First-principles data

r2SCAN gives WMgYNaO6 [P21] a highest LO frequency of the IR-active modes of 893 cm⁻¹. r2SCAN predicts that CaYCuSe3 [Cmcm] has a highest LO frequency of the IR-active modes of 243 cm⁻¹.